Computed values

gaseous Co(acac)2, name: bis(acetylacetonato)cobalt; binary-encounter-Bethe (BEB) theory on Hartree-Fock orbitals with an ωB97M-V threshold (remark: not checked against measurements; its ionization threshold is unsure; Hartree-Fock's electronic state may differ from DFT's); electron-impact total ionization cross section (TICS) at 10 eV: 0.621 Å²; electron-impact total ionization cross section (TICS) at 12 eV: 1.41 Å²; electron-impact total ionization cross section (TICS) at 15 eV: 3.17 Å²; electron-impact total ionization cross section (TICS) at 20 eV: 8.52 Å²; electron-impact total ionization cross section (TICS) at 30 eV: 17.7 Å²; electron-impact total ionization cross section (TICS) at 50 eV: 26.5 Å²
InP (F-43m) with C on 1.56% of the P sites (3.1×10²⁰ cm⁻³), periodic array of neutral dopants, at the undoped r2SCAN+rVV10 lattice, no spin-orbit coupling; TASK on r2SCAN geometries (remark: the same calculation in HSE06 missed its lab check); ΔEBM (pristine host, rigid-band model, equal hole density): 0.213 eV; optical mass m_opt of the pristine host in the rigid-band approximation (RBA) at equivalent hole doping: 0.487 m0; unscreened plasma energy of the undoped host in the rigid-band approximation at the same hole concentration: 0.932 eV
MoRhP in Pnma, r2SCAN-optimized geometry with lattice parameters b < a < c; r2SCAN + Boltzmann transport with a constant mean free path (remark: not checked against measurements); three-axis average of the transverse orbital MR at a field-mean free path product of 100 T nm: 2.1 %; three-axis average of the transverse orbital MR at a field-mean free path product of 1000 T nm: 66 %; orbital Δρ/ρ (B ∥ I, three-axis average, Bℓ = 100 T nm): 0.84 %; orbital Δρ/ρ (B ∥ I, three-axis average, Bℓ = 1000 T nm): 20 %
gas-phase ligand exchange Ir(MeCp)(chd) + Al(CH3)3 → Ir(CH3)(chd) + Al(MeCp)(CH3)2, chd: 1,3-cyclohexadiene; ωB97M-V//ωB97X-D3(BJ) (remark: not checked against measurements); enthalpy of the singlet transition state for step 1 of 2 relative to the separated reactants at 298 K: 85.4 kJ mol⁻¹
the gas-phase dissociative ionization e⁻ + TeOF3 → TeF3⁺ + O + 2 e⁻; PBE0-D3(BJ)//ωB97X-D3(BJ) (remark: not checked against measurements); thermochemical onset at 0 K: 11.45 eV
initially bare β-Si3N4(10-10), after replacing 2.3 N per nm² by 3 F each, reaction N(surface) + 3 HF(g) → 3 F(surface) + NH3(g), 1.32 nm² cell; RPBE//r2SCAN+rVV10 (remark: not checked against measurements; a rebuilt layer, which a real surface needn't reach); mean differential reaction energy over the range from zero to this coverage: -6.60 eV; ΔEr averaged over the coverage interval starting at 1.5 nm⁻² and ending at this coverage: -5.95 eV
gaseous In(vinyl)2, name: divinylindium; ωB97X-D3(BJ); distance from the indium centre to a ligand carbon atom: 2.166 Å; ∠C–In–C: 114 °
Y5Si3 in P63/mcm, r2SCAN structure; LAK + Boltzmann transport with a constant mean free path (remark: not checked against measurements); three-axis average of the transverse orbital MR at a field-mean free path product of 100 T nm: 2.0 %; three-axis average of the transverse orbital MR at a field-mean free path product of 1000 T nm: 38 %; orbital Δρ/ρ (B ∥ I, three-axis average, Bℓ = 100 T nm): 0.73 %; orbital Δρ/ρ (B ∥ I, three-axis average, Bℓ = 1000 T nm): 10 %
Ru(0001) with 1 ML of H in fcc sites, surface Ru atom (bonded to 2 H and 9 Ru; level with the adsorbate-free surface's top heavy atom; one of 3 alike) beside reacted CH3 (turned into CH4 (with H from the slab, with no bond to the surface)), surface coverage 0.99 nm⁻²; RPBE ΔSCF on r2SCAN+rVV10 geometries (remark: other products may be lower); Ru 3d5/2 binding energy (referenced to the Fermi level, calibrated to one measured line): 279.75 eV; ruthenium 3d5/2 core-electron binding energy shift (ΔCEBE) from the same level in the substrate: -0.25 eV
cubic SrTiO3 in Pm-3m, Cu on Ti's site; DFT (r2SCAN); copper Bader net charge at a total defect charge of -1: 1.49 e; copper Bader net charge at a total defect charge of -2: 1.27 e; copper Bader net charge at a total defect charge of -3: 0.94 e
SiF3N(CH3)2 on the Si-terminated (021) facet of TiSi2 in the C49 structure (axis convention a < c < b); detailed balance with unit sticking on optB88-vdW//rev-vdW-DF2 (remark: the same calculation in rev-vdW-DF2 missed its lab check on binding energies); log10 of the desorption rate constant in s⁻¹ at 200 °C: 11.1; log10 of the desorption rate constant in s⁻¹ at 300 °C: 12.0; log10 of the desorption rate constant in s⁻¹ at 400 °C: 12.7
Mo(110), with half a layer of O in threefold hollows (2×1), one impact of a neutral 25 eV Ar atom, incident along the normal, aimed at a point 0.1 Å from the highest Mo atom, on a line that passes 1.77 Å from O 1.1 Å above the top and 1.78 Å from O 1.1 Å above the top, slab at 0 K, at the moment of the greatest force on the projectile; RPBE on r2SCAN geometries (remark: not checked against measurements; one trajectory, not a mean); system potential energy measured from that of the unperturbed target and the free projectile: 18.05 eV
aqueous cleavage of the Si-O bond of Si(CH3)3-OSi(OH)3 (a cluster model of a silylated oxide or low-k film) by HO2⁻ (keeping its O-O bond), extra explicit waters: 3, etchant: 1 M, mechanism: associative; ωB97M-V/C-PCM//B3LYP-D4 (remark: this method missed its lab check; in ωB97M-V/SMD it lies below a neighboring minimum, so is no barrier from that side); free energy of the Si–O bond-forming transition state TS1 relative to the isolated reactants at 25 °C: 49.6 kJ mol⁻¹
O-site vacancy near the SiO2 (nitrided)/SiC (4H, polar faces) interface, in a-SiO2 at a distance of 3.9 Å from interface 1, where the 4H-SiC (0001) Si face meets nitrided SiO2, position coordinated to 2 Si; TASK (remark: one site in one model; one charge is only metastable; the same calculation in HSE06 missed its lab check); (+1/0) charge transition level above the VBM of 4H-SiC: -0.70 eV; (0/-1) charge transition level above the VBM of 4H-SiC: 3.45 eV
amorphous Ga-Zn oxide (Ga:Zn = 1:1), O atom (bonded to 1 Ga and 3 Zn; 2.98 Å from the defect) at interstitial H (charge -1; as H on metal; nearest metals Zn at 1.6 Å, Ga at 2.6 Å, Zn at 2.6 Å, Zn at 3.0 Å and Ga at 3.1 Å); DFT (r2SCAN) (remark: such values missed their lab check; a learned potential made the glass; usually not the lowest form at this charge); ¹⁷O QCC (C_Q): -2.11 MHz; quadrupolar asymmetry parameter ηQ: 0.73
reaction Co(tmeda)Cl2* → Co(CH3N(CH3)CH2CHN(CH3)CH3)Cl2* + H* on Si-terminated CoSi2(111), tmeda: tetramethylethylenediamine; optB88-vdW//rev-vdW-DF2 (remark: the same calculation in rev-vdW-DF2 missed its lab check; the path may rise further; the barrier may be too low, as DFT didn't follow the whole path; only an estimate, as no saddle converged); Ea from the adsorbed reactant: 1.53 eV; energy of the activated complex relative to the reactant in the gas phase: -0.47 eV